Computed values

Cu-Pt-In compound Cu$_{2}$PtIn in I4/mmm, No. 139, on the lattice of Rh2PtIn; PBEsol; resistivity times mean free path, ρλ (along c): 7.766 10⁻¹⁶ Ω m²
ZrNi$_{2}$B$_{2}$ (zirconium nickel boride) in I4/mmm, No. 139; r2SCAN; resistivity times mean free path, ρλ (along c): 6.717 10⁻¹⁶ Ω m²